DFT results

C6H18Br2N2Pd in C2/m, at the lattice parameters of C6H18Cl2N2Pd | HSE12s | calculated direct gap E_g,dir: 3.841 eV
CdZr3Se in Cmcm | HSE06 | atomic volume: 22 Å³/atom